First-principles data

- structurally distorted (100)-oriented cubic TaN with a bare surface, surface Ta atom (bonded to 5 N, and to N of the adsorbate; 0.5 Å below the adsorbate-free surface's top heavy atom; one of 3 alike) beside intact adsorbed Hf(NEtMe)4, coverage 0.65 per nm²: r2SCAN on r2SCAN+rVV10 geometries (remark: the thin slab distorts; the surface is metastable, as it has a lower form) initial-state Bader charge of Ta (no core hole) 1.85 e, final-state partial charge on Ta from Bader analysis, including the charge of the core hole 1.34 e, highest minus lowest initial-state Ta 4f7/2 core-level shift (CLS) among like atoms 0.25 eV
- intermetallic NbAl$_3$ (space group I4/mmm, No. 139), tantalum-for-niobium substitution: DFT (r2SCAN) QTAIM atomic charge q(Ta) -1.19 e, local magnetic moment on Ta 0 μB, relaxation volume ΔV$_{rel}$ -0.5 Å^3, shortest tantalum-aluminum distance 2.71 Å
- clean Ta(110) surface, surface Ta atom (bonded to 10 Ta, and to Si of the adsorbate; level with the adsorbate-free surface's top heavy atom) beside the adsorbed product of the step SiH4 → SiH3* + H*, coverage 0.81 per nm²: r2SCAN on r2SCAN+rVV10 geometries (remark: the product may have lower forms) initial-state Bader charge of Ta (no core hole) 0.09 e, final-state partial charge on Ta from Bader analysis, including the charge of the core hole -0.66 e
- tantalum interstitial in amorphous Ta$_{39}$Al$_{14}$N$_{47}$, relaxed from the largest voids, mean over sites: DFT (r2SCAN) (remark: a learned potential made the glass) q$_{Bader}$(Ta) at the lowest-barrier saddle point 1.45 e, Bader volume of Ta at the transition state of the easiest hop 14.5 Å^3, magnetic moment of Ta at the saddle point of the lowest-barrier hop 0 μB, d$_{NN}$(Ta) at the saddle point of the lowest-barrier hop 2.02 Å
- Cu (space group Fm$\bar{3}$m, No. 225), decohesion at a (100) layer of tantalum atoms substituting for copper, 3.92 Ta per nm² or 1 per 4 primitive cells of the plane, neutral cell, cut between atomic planes 1.79 Å apart, with Ta in the crystal before cleaving: DFT (r2SCAN) QTAIM atomic charge q(Ta) 1.12 e, shortest tantalum-copper distance 2.527 Å, dilation normal to the plane of the sheet 0.28 Å
- niobium nitride Nb$_2$N (space group P$\bar{3}$1m, No. 162), tantalum-for-niobium substitution: DFT (r2SCAN) QTAIM atomic charge q(Ta) 0.87 e, local magnetic moment on Ta 0 μB, relaxation volume ΔV$_{rel}$ -0.3 Å^3, shortest tantalum-nitrogen distance 2.15 Å